Zr2Si (I4/mcm, tetragonal), vacant Zr site | PBEsol + defect scattering theory (remark: not checked against measurements; it's magnetic in only some functionals) | isotropic average of the dilute-limit defect resistivity per at.%: 81.8 μΩ cm per at.%
pair of neutral B and V atoms in vacuum, most stable electronic state found, E = 0 for the dissociated atoms | scalar-relativistic PBE0 (remark: not checked against measurements) | interaction potential at an internuclear distance of 0.8 Å: 53.62 eV | interaction potential at an internuclear distance of 0.9 Å: 30.55 eV | interaction potential at an internuclear distance of 1 Å: 17.22 eV | interaction potential at an internuclear distance of 1.1 Å: 9.575 eV | interaction potential at an internuclear distance of 1.2 Å: 5.070 eV | interaction potential at an internuclear distance of 1.3 Å: 2.300 eV
substitutional I at a site 2.1 Å below the Ru(0001) surface | rev-vdW-DF2 | z(I) − z(top atoms of clean surface): -2.00 Å | deviation of the iodine atom from the regular lattice position: 0.06 Å | shortest I–Ru distance: 2.66 Å | AIM atomic charge q_I: 0.19 e | maximum host-atom displacement: 0.13 Å
cubic perovskite SrNbO3 (Pm-3m), r2SCAN structure | LAK | average carrier speed at the Fermi level: 6.80 ×10⁵ m/s
gas-phase reaction WOBr4 + NH3 → WOBr3(NH2) + HBr | transition-state theory on r2SCAN-D4//ωB97M-V (remark: not checked against measurements; the program warned about an electronic state; the barrier from the reactants' complex may be much higher) | log10 of the pseudo-first-order rate constant in s⁻¹ at 100 Pa of co-reactant and 200 °C: -2.8 | log10 of the pseudo-first-order rate constant in s⁻¹ at 100 Pa of co-reactant and 300 °C: -1.9 | log10 of the pseudo-first-order rate constant in s⁻¹ at 100 Pa of co-reactant and 400 °C: -1.2
O vacancy near the amorphous Al2O3/amorphous InGa3Zn2O8 interface, 4.9 Å deep in a-InGa3Zn2O8, measured from interface 1 | HSE06 hybrid DFT (remark: one site in one model; shallow levels aren't counted; a lower structure may be missing) | stable defect charge at EF − EV = 0, with EV that of a-InGa3Zn2O8: 2 e | defect charge state with the Fermi level at the conduction band edge of amorphous InGa3Zn2O8: 0.00 e
initially clean InP(110) with 6.1 adsorbed HF molecules per nm², in-plane supercell area: 1.47 nm2 | r2SCAN+rVV10 | mean Bader charge before modification of surface P bonded to 1 H of the added atoms: -0.83 e | Q_Bader (mean, after modification) of surface P bonded to 1 added H: -0.13 e | average backbond length to In before the modification for surface P bound to 1 of the added H (intact backbonds only): 2.528 Å | mean bond distance from surface P carrying 1 added H to its back-bonded In neighbors, intact bonds, after modification: 2.577 Å
S in place of Si at the (113) twin boundary in C54-phase TiSi2, areal solute density 2.79 atoms/nm², lattice parameters ordered a < b < c | PBEsol + Landauer transport (remark: the same calculation in r2SCAN missed its lab check on pure metals' clean boundaries; the solute changed the boundary's structure; may not be converged) | excess specific resistance relative to the clean boundary: 0.5 fΩ m² | resistance-area product: 2.15 fΩ m² | mean electron reflectance: 56.4 % | Landauer conductance per unit area: 0.2616 ×10¹⁵ S/m²
gas-phase reaction Ti(OiPr)4 + H2 → TiH(OiPr)3 + iPrOH | ωB97M(2)//PBE0-D3(BJ) (remark: not checked against measurements; the saddle lies below the separated products) | HTS − ΣH(separated reactants) at 298 K, one step: 143.9 kJ mol⁻¹
SiBr2N(CH3)2 adsorbed on Si-terminated TaSi2(10-12) | rev-vdW-DF2 | net QTAIM charge on the adsorbate: -0.59 e | ΔΦ upon adsorption (1 adsorbate per 1.53 nm²): -0.25 eV | ω_max of the adsorbate (harmonic): 3055 cm-1
Pd (Fm-3m, cubic), interstitial C atom, lowest-energy site, C coordinated by 6 Pd | r2SCAN meta-GGA (remark: run without spin, though r2SCAN would give the crystal moments) | QTAIM atomic charge q(C): -0.33 e | Bader atomic volume of carbon: 6.4 Å3
fluorinated monoclinic ZrO2(-111), with 18.0 F per nm², ligand transfer F* + TiCl4 → Cl* + TiFCl3, which hands Cl to a top Zr atom (originally bonded to 5 F and 3 O), 1.33 nm² cell | r2SCAN+rVV10 (remark: other bonds change too; the product has a lower form; the starting site has a lower form; the surface is metastable, as it has a lower form) | r(Cl–Zr) for the newly formed bond, product: 2.60 Å